Calculated properties

compound  space group  case  functional  mean density of states in a window of roughly ±0.2 eV centred on EF [states/eV per atom]  Drude ħω_p (rms average over x, y and z) [eV]  unscreened plasma energy in the basal plane [eV]  bare c-axis plasma frequency ωp,c [eV]  mean ρ0 × λ over crystal directions [10⁻¹⁶ Ω m²]  resistivity–mean free path product in the basal plane [10⁻¹⁶ Ω m²]
Mo2Si  P4/nmm  same cell size and shape as Ti2Si  r2SCAN  0.686  4.101  4.784  2.165  12.15  9.210